DFT results

Task: estimate the DD-r2SCAN + one-dimensional multiphonon theory with HSE06 coupling result for a Nᵢ center in HZO (HfZrO₄) (space group Pc) (spin magnetic moments of 1 and 0 μB in charge states +4 and +3, respectively, metastable in charge state +3) (remark: one charge is never the lowest (negative U); an unsure charge correction; the host also self-traps holes; from an extrapolated curve; the repulsion is overstated; such values missed their lab check badly, and real capture can be far faster).
Answer: direct multiphonon capture cross-section at 300 K (hole capture at charge +3) 4.1e-22 cm²

Q: What does HISS + one-dimensional multiphonon theory with HSE06 coupling give for a vanadium-for-Ti substitution in rutile titanium dioxide (space group P4₂/mnm) (spin-polarized, total moment 0 μB at charge state +1 and 1 μB at charge state 0) (remark: depends on the cell's size; from an extrapolated curve; other routes probably dominate; such values missed their lab check badly, and real capture can be far faster)?
A: The direct multiphonon capture cross-section at 300 K (electron capture at charge +1) is 4.2e-18 cm².

Q: What does HSE06 + one-dimensional multiphonon theory give for Ba on Zr's site in monoclinic ZrO2 (space group P21/c) (net spin 1 μB at charge +1 and 0 μB at charge 0) (remark: the same atoms are lower as another defect; the host also self-traps holes; from an extrapolated curve; near or past the s-wave limit, so it only shows fast capture; such values missed their lab check badly, and real capture can be far faster)?
A: The direct multiphonon capture cross-section at 300 K (hole capture at charge 0) is 1.9e-14 cm², the direct multiphonon capture cross-section at 150 K (hole capture at charge 0) is 2.3e-14 cm², the direct multiphonon capture cross-section at 450 K (hole capture at charge 0) is 1.7e-14 cm², the direct multiphonon capture coefficient at 300 K (hole capture at charge 0) is 1.2e-07 cm³/s and the activation energy of the capture cross-section near 300 K (hole capture at charge 0) is -0.01 eV.

Task: estimate the DD-r2SCAN + one-dimensional multiphonon theory with HSE06 coupling result for Al on Ga's site next to interstitial O in InGaZnO4 (space group P2/m) (with its cations ordered, net spin 1 μB at charge -1 and 0 μB at charge -2, in a metastable form at charge -2) (remark: one charge is never the lowest (negative U); the pair isn't bound at some charges; one vibration describes it poorly; such values missed their lab check badly, and real capture can be far faster).
Answer: direct multiphonon capture cross-section at 300 K (electron capture at charge -1) 1.4e-18 cm²

Q: What does r2SCAN + one-dimensional multiphonon theory with HSE06 coupling give for a Mo(Sn) center in tetragonal rutile tin dioxide (spin-polarized, total moment 0 μB at charge state +2 and 1 μB at charge state +1) (remark: other routes probably dominate; depends on where the coupling is taken; such values missed their lab check badly, and real capture can be far faster)?
A: The direct multiphonon capture cross-section at 300 K (hole capture at charge +1) is 6.4e-21 cm².

Task: estimate the HSE06 + one-dimensional multiphonon theory result for the O(As)–Hᵢ pair in zinc-blende gallium arsenide (space group F-43m) (spin magnetic moments of 1 and 0 μB in charge states +1 and 0, respectively, metastable in charge state 0) (remark: one charge is never the lowest (negative U); it has rearranged away from the named sites; one vibration describes it poorly; other routes probably dominate; such values missed their lab check badly, and real capture can be far faster).
Answer: direct multiphonon capture cross-section at 300 K (electron capture at charge +1) 3.5e-17 cm², direct multiphonon capture cross-section at 150 K (electron capture at charge +1) 4.7e-18 cm², direct multiphonon capture cross-section at 450 K (electron capture at charge +1) 1.3e-16 cm², direct multiphonon capture coefficient at 300 K (electron capture at charge +1) 1.7e-09 cm³/s and activation energy of the capture cross-section near 300 K (electron capture at charge +1) 0.08 eV

Task: estimate the HISS + one-dimensional multiphonon theory with HSE06 coupling result for a Mo(Cd) center in sphalerite-type cadmium telluride (spin-polarized, total moment 3 μB at charge state +1 and 4 μB at charge state 0) (remark: from an extrapolated curve; such values missed their lab check badly, and real capture can be far faster).
Answer: direct multiphonon capture cross-section at 300 K (hole capture at charge 0) 2.1e-17 cm²

Q: What does HISS + one-dimensional multiphonon theory with HSE06 coupling give for the Si(Hf)–Hᵢ pair in monoclinic hafnium oxide (spin-polarized, total moment 0 μB at charge state +1 and 1 μB at charge state 0) (remark: one charge is never the lowest (negative U); one vibration describes it poorly; from an extrapolated curve; other routes probably dominate; such values missed their lab check badly, and real capture can be far faster)?
A: The direct multiphonon capture cross-section at 300 K (electron capture at charge +1) is 8.2e-19 cm².